{"formula": "bare Ir(111)", "case": "ordered monolayer of the phosphonic acid C8H19O3P (R-PO(OH)2 → RPO3* + H2, R = octyl), 5.24 molecules per nm², 1 per cell", "xc": "BEEF-vdW on rev-vdW-DF2 geometries", "remark": "not checked against measurements", "surface work function prior to functionalisation [eV]": 5.72}
{"formula": "MgZnSe2", "sg": "P-4m2", "case": "Ge on Mg's site, an ordered alloy", "xc": "r²SCAN+rVV10 with HSE06 band edges", "zero-phonon energy for hole capture at a centre of charge 0 [eV]": 1.57, "E_rel (h⁺ capture at q = 0) [eV]": 0.40, "average phonon energy ⟨ħω⟩ for hole trapping at a defect of charge 0 [meV]": 22, "lower-bound Huang-Rhys factor for capture of a hole by the defect with charge 0": 17.9, "classical hole capture barrier from the configuration coordinate diagram (initial charge 0) [eV]": 0.87, "emission FWHM at 300 K for hole capture in charge state 0 [eV]": 0.35}
{"formula": "zinc-blende ZnS(110), with one H2S for each top Zn, a third of them split into SH and H", "case": "surface Zn atom (bonded to 3 S, and to S of the adsorbate; 2.1 Å below the adsorbate-free surface's top heavy atom) beside reacted EtSH (bonded to the surface, from which H2S came loose), coverage 0.82 per nm²", "xc": "r²SCAN on r²SCAN+rVV10 geometries", "remark": "the surface is metastable, as it has a lower form; other products may be lower", "ground-state Bader charge of Zn [e]": 0.93, "final-state Bader charge of Zn, including the core-hole charge [e]": 1.41}
{"formula": "Co substituting for Si at the (211) twin boundary in C11b MoSi2", "case": "lowest-energy site, one solute atom per 0.85 nm²", "xc": "r2SCAN", "smallest Co-Si spacing around the Co solute [Å]": 2.18, "smallest Co-Mo spacing around the Co solute [Å]": 2.58, "QTAIM charge of the Co solute [e]": -1.04, "m_Hirshfeld of the Co solute [Bohr magnetons]": 0.00, "Voronoi atomic volume of segregated Co [Å³]": 12.4}
{"formula": "AsGa", "case": "Ga vacancy next to S substituting for As, charge 0, spin 1, about Cs symmetry, nucleus: As with 4 Ga at 2.45 to 2.48 Å, 4.11 Å from the atom with the most spin, mean of 2 alike", "xc": "DD-PBE0 on HSE06 geometries", "remark": "the ground state is unsure; the isotropic part lacks core polarization", "isotropic hyperfine coupling to arsenic-75 [MHz]": 11.0, "axial hyperfine interaction parameter b for ⁷⁵As (where A∥ = a + 2b) [MHz]": 7.89}
{"formula": "gaseous MoCl5(py)⁺", "case": "cation of: pentachloro(pyridine)molybdenum", "xc": "ωB97M-V//ωB97X-D3(BJ)", "spin degeneracy of the electronic ground state": 1}
{"formula": "NH2/NH-terminated β-Si3N4(0001) (6.0 NH2 nm⁻², 6.0 NH nm⁻²)", "case": "band of the wag of NH2 bonded to Hf and Si (mixed with the twist of NH2 bonded to Hf and Si; the highest in wavenumber of 3 such; one mode per cell) at the reacting site before the step N-H* + N-HfCl3* → (N)2HfCl2* + HCl (earlier: HfCl4 binds at N-H and loses Cl as HCl), slab model with a cell area of 1.5 nm²", "xc": "r²SCAN+rVV10", "remark": "not checked against measurements", "IR intensity per cell from the dynamic dipole normal to the surface [km/mol]": 33}
{"formula": "ordered Hf0.5Zr0.5O2", "sg": "Pc, monoclinic", "case": "O vacancy next to Sc substituting for Hf, polar orthorhombic phase, Hf and Zr in alternate (001) planes, charge 0, spin 1/2, on the O site with 2 Hf and 1 Zr at a mean 2.11 Å, about C1 symmetry, nucleus: O with 2 Hf at 2.09 to 2.34 Å and 2 Zr at 2.18 to 2.22 Å, 2.22 Å from the atom with the most spin", "xc": "PBEsol on HSE06 geometries", "remark": "the sign means little, as η is near 1", "oxygen-17 quadrupole coupling constant (QCC) [MHz]": -0.97}
{"formula": "amorphous Ga-Zn oxide (Ga:Zn = 1:5)", "case": "O atom (neighbours Ga at 1.89 Å (which has 4 O), Zn at 2.00 Å (4 O), Zn at 2.03 Å (4 O), Zn at 2.11 Å (5 O)), defect-free, quenched sample 3", "xc": "HSE06 ΔSCF on r²SCAN geometries", "remark": "not checked against measurements; a learned potential made the glass", "O 1s binding energy relative to the average for oxygen in the defect-free film [eV]": 0.62}
{"formula": "Pca2_1 Hf0.5Zr0.5O2(001) ferroelectric capacitor with RuAl(110) top and bottom electrodes in short circuit", "case": "8 cation planes thick, ordered alloy, CsCl-type RuAl strained to fit the film, abrupt single-domain model, polarization counted from cubic fluorite, with 1/2 H added for each outermost cation at its top interface", "xc": "TASK on r²SCAN+rVV10 geometries", "remark": "not checked against measurements; such voltages were far off in lab checks, mostly with the wrong sign", "V_bi at D = 0 (top electron barrier minus bottom) [V]": 0.01}
{"formula": "Cu(111) (clean surface)", "case": "Al atom (bonded to 9 Cu of the surface) of the adsorbed product of the step AlMe* → Al* + Me* (earlier: AlMe3 monomer dissociates at its bond to Me, then the fragment gives Me to the face), adsorbed at an areal density of 1.14/nm²", "xc": "r²SCAN ΔSCF on r²SCAN+rVV10 geometries", "remark": "its lab check passed, but had no case like this; its calibration, in a metal, may not carry over; the product may have lower forms", "binding energy of the Al 2p3/2 photoemission line (zero at the Fermi level, calibrated using one measured line) [eV]": 72.34}
{"formula": "surface decomposition of CH3CH(CH3)NH* to CH3CH(CH3)N* + H* on the Al termination of Ni2Al3(10-11)", "xc": "RPBE//rev-vdW-DF2", "remark": "not checked against measurements", "ΔE_r (each adsorbed species calculated separately) [eV]": 0.20}
{"formula": "hydrogen-covered silicon (110)", "case": "gain peak (mostly the Si-H stretch of SiH bonded to Ge and two Si) in the infrared difference spectrum (after less before, reacting groups only, field normal to the surface, 20 cm-1 line width) of the step H* + H* → H2(g) (at two bonded surface atoms (Ge-H and Ge-H)), slab model with a cell area of 1.3 nm²", "xc": "r²SCAN+rVV10", "remark": "not checked against measurements; the product may have lower forms", "integrated absorption intensity A gained per cell, as for one IR line of equal height [km/mol]": 10}
{"formula": "fluorine substituting for oxygen in amorphous indium gallium zinc oxide (In:Ga:Zn = 2:3:1)", "xc": "r2SCAN", "remark": "a learned potential made the glass; not checked against measurements; a lower hop is often missed; one hop doesn't show how mobile it is", "spread (standard deviation) across sites of the lowest one-hop diffusion barrier of F, charge +1 [eV]": 0.60}
{"formula": "gaseous Pt(CO)2(py)", "case": "name: dicarbonyl(pyridine)platinum", "xc": "ωB97M-V without VV10//ωB97X-D3(BJ)", "remark": "not checked against measurements", "α_iso (static, electronic) [Å³]": 20.1}
{"formula": "TaBr5 on Al-terminated Al3Ta(110) with a preadsorbed CH3CH(CH2)CH3 density of 3.6 × 10¹⁴ cm⁻²", "case": "periodic surface cell of 1.4 square nanometres", "xc": "r²SCAN+rVV10//rev-vdW-DF2", "remark": "the same calculation in rev-vdW-DF2 missed its lab check on clean surfaces", "ΔE_ads (negative for stable adsorption) [eV]": -0.57}
{"formula": "monoclinic HfO2", "case": "W substituting for Hf next to Sn substituting for Hf, charge -1, spin 1/2, about C1 symmetry, nucleus: O with 2 Hf at 2.01 to 2.09 Å and 1 Sn at 2.09 Å, 3.85 Å from the atom with the most spin", "xc": "PBEsol on HSE06 geometries", "remark": "this charge is never the stable one; may be spin-contaminated", "¹⁷O isotropic hyperfine coupling constant [MHz]": 40.4, "anisotropic ¹⁷O hyperfine coupling constant b (A∥ = a + 2b) [MHz]": 5.33, "oxygen-17 quadrupole coupling constant (QCC) [MHz]": -2.42, "∫(ρ↑ − ρ↓) dV over the atom's Voronoi cell [electrons]": -0.036}
{"formula": "H-covered 4H-SiC(11-20)", "case": "reaction Cl(g) + H* → HCl(g) (abstraction by a radical) at a surface Si atom, 1.07 nm² cell", "xc": "HSE06-D3(BJ)//r²SCAN+rVV10 with a ωB97M-V cluster correction", "remark": "r2SCAN+rVV10 missed its lab check on barriers; a barrierless path may exist; a lower path may exist; other bonds change too", "activation energy from the start of the reaction path [eV]": 0.64, "energy of the transition state above the separated reactants [eV]": -0.16, "reverse reaction barrier relative to the adsorbed product state [eV]": 0.59, "overall activation energy, largest rise from any state to a later one, with desorption included [eV]": 0.64}
{"formula": "amorphous Zr2Al2O7 with one added Ir atom", "case": "defect charge +1, ensemble average over cells", "xc": "r2SCAN", "remark": "a learned potential made the glass", "Q_Bader(Ir) at the saddle point of the migration path [e]": 0.30, "total spin moment at the transition state (TS) of the hop [Bohr magnetons]": 0.0, "distance between Ir and the closest neighboring atom in the activated state of migration [Å]": 1.98, "strain energy of the glass at the transition state of migration [eV]": 3.06}
{"formula": "Zn2SnO4 (P4122) with Mo on 3.12% of the Zn sites (7.7×10²⁰ cm⁻³)", "case": "periodic array of neutral dopants, site beside 6 O, at the undoped r2SCAN lattice, no spin-orbit coupling", "xc": "LAK on r²SCAN geometries", "remark": "not checked against measurements", "E_F relative to the CB edge (undoped host, equal number of excess electrons, jellium countercharge) [eV]": 0.947}
{"formula": "wurtzite Al0.67Sc0.33N carrying Hf on the cation sublattice at 8.33% site occupancy and C on the anion sublattice at 8.33% site occupancy", "case": "unstressed single-domain crystal, disorder represented by a single Al28Sc16Hf4C4N44 quasirandom cell", "xc": "r2SCAN", "remark": "the same calculation in r2SCAN+rVV10 missed its lab check", "33 component of the piezoelectric strain tensor d [pm/V]": 30.9, "31 component of the piezoelectric strain tensor d [pm/V]": -10.7, "15 component of the piezoelectric strain tensor d [pm/V]": -1.5, "effective piezoelectric coefficient d33,f of a clamped film along c [pm/V]": 15.75}
{"formula": "bare anatase-phase TiO2 (101) substrate", "case": "C atom (bonded to N and 2 C; C-N 1.35 Å, C-C 1.40 to 1.41 Å) of intact adsorbed benzotriazole, adsorbed at an areal density of 0.86/nm²", "xc": "HSE06 ΔSCF on r²SCAN+rVV10 geometries", "remark": "its lab check passed, but had no case like this", "E_B(C 1s) (adsorbate-free surface E_vac = 0, calibrated to one experimental line) [eV]": 291.63}
{"formula": "reactant complex of the gas-phase abstraction Rh(MeCp)(chd) + OH → Rh(cyclo[C(CH2)CHCHCHCH])(chd) + H2O", "case": "doublet; chd: 1,3-cyclohexadiene", "xc": "PW6B95-D3(BJ)//ωB97X-D3(BJ)", "remark": "not checked against measurements", "H − H(separated reactants) at 298 K [kJ/mol]": -78.1}
{"formula": "alpha-Al2O3", "sg": "R-3c", "case": "Ge on Al's site next to La on Al's site, in its lowest form at each charge", "xc": "r2SCAN", "remark": "not checked against measurements", "V_rel (q = +2, E_F = VBM) [Å³]": 20.1, "ΔV_rel (q = +2, E_F = E_C) [Å³]": 36.0}
{"formula": "uncoated AlN(10-10) substrate", "case": "ordered monolayer of the carboxylic acid C12H24O2 (R-COOH → RCOO* + H*, R = undecyl, H* on a surface anion), coverage 4.32 molecules nm⁻², 2 per surface cell", "xc": "r²SCAN+rVV10 on rev-vdW-DF2 geometries", "remark": "this kind of calculation missed its lab check; such changes were mostly too negative", "surface-dipole contribution to the work function change on coating (vacuum-level step, no band bending) [eV]": -0.55}
{"formula": "OZn", "case": "Bi substituting for Zn, total magnetization (μB): 0 for q = +3, 1 for q = +2", "xc": "DD-r²SCAN", "remark": "one vibration describes it poorly; such values missed their lab check", "dimensionless Huang–Rhys coupling constant S for the defect relaxing in charge state +3 from its charge +2 geometry": 35, "energy of the effective phonon mode at charge +3, 1D configuration coordinate for the +3/+2 transition [meV]": 28, "dimensionless Huang–Rhys coupling constant S for the defect relaxing in charge state +2 from its charge +3 geometry": 37, "energy of the effective phonon mode at charge +2, 1D configuration coordinate for the +3/+2 transition [meV]": 29, "PL FWHM (0 K, electron capture, initial charge +3) [eV]": 0.37}
{"formula": "bare m-ZrO2(001) surface", "case": "ordered monolayer of the amine C18H39N (R-NH2 → RNH2*, R = octadecyl)", "xc": "optB88-vdW on rev-vdW-DF2 geometries", "remark": "not checked against measurements; the surface may rebuild to a lower form; a small difference, which magnifies errors; at one density or more, includes a rearrangement of the surface", "reaction energy per additional molecule as coverage goes from 2.48 to 3.73 nm⁻² (negative if favourable) [eV]": -3.8}
{"formula": "ZrSiO4 in non-crystalline form", "case": "one H2 molecule, at one cell's bottleneck, in a ring of 3 Zr, 2 Si and 5 O atoms, centred 1.6 Å from the nearest atom of the undisturbed glass, closest contact H to O 1.98 Å", "xc": "r²SCAN+rVV10", "remark": "not checked against measurements; a learned potential made the glass; bonds of the glass change", "activation energy for permeation, from the gas phase to the top of the easiest path through the glass [eV]": 0.93, "E_TS − E_min for diffusion (TS: highest point of the easiest path through the glass, min: lowest-energy site) [eV]": 1.07, "ZPVE contribution to the permeation energy barrier [eV]": 0.16}
{"formula": "the reaction RhCp(CO)2* → Rh(cyclo[CCHCHCHCH])(CO)2* + H* on Rh(211) precovered with 7.9 O per nm²", "case": "1.78 nm² cell", "xc": "optB88-vdW//rev-vdW-DF2", "remark": "the same calculation in rev-vdW-DF2 missed its lab check on clean surfaces' barriers; the layer rearranges into a higher form than its reference, and a lower one may exist", "TS energy vs. gas-phase reactant [eV]": -1.24}
{"formula": "cubic O3Y2", "case": "H interstitial next to Hf substituting for Y, defect charge 0, at the Y position coordinated by 6 oxygen atoms at 2.28 Å", "xc": "r2SCAN", "net Bader charge of one yttrium atom located 4.9 Å from the centre of the defect [e]": 2.20}
{"formula": "short-circuited Pt(111)/wurtzite Al0.67Sc0.33N(0001)/Pt(111) capacitor", "case": "8 cation planes thick, ordered alloy with zigzag chains of the rarer cation, fcc Pt strained to fit the film, abrupt single-domain model, with Ta in place of the metal of the electrode's first plane at its top interface, at the top electrode", "xc": "PBEsol with a finer k-mesh on r²SCAN+rVV10 geometries", "remark": "the same calculation in r2SCAN+rVV10 missed its lab check; an electrode reconstructed; includes any change in the interface's bonding", "change in the interfacial barrier E_C − E_F on ferroelectric switching (P away from minus toward the electrode) [eV]": -0.93}
{"formula": "interstitial hydrogen in amorphous indium tin oxide (In:Sn = 1:1)", "case": "Fermi energy at E_C, chemical potential set by ½H2", "xc": "HISS", "remark": "a learned potential made the glass; not checked against measurements; some of its traps are shallow in r2SCAN, and may ionise in a larger cell", "standard deviation of the defect formation energy across sites (q = -1) [eV]": 0.49}